Calculated properties

| crystal | space group | system | functional | remark | isotropic ¹¹B hyperfine coupling constant [MHz] | axial part b of the boron-11 hyperfine tensor (where A∥ = a + 2b) [MHz] |
|---|---|---|---|---|---|---|
| BN | F-43m | vacancy of B next to a vacancy of N, charge +2, spin 1, about C3v symmetry, nucleus: B with 4 N at 1.56 to 1.57 Å, 3.86 Å from the atom with the most spin, mean of 6 alike | r2SCAN on HSE06 geometries | in a test radical the isotropic part was over 25% off the all-electron value | 0.63 | 0.44 |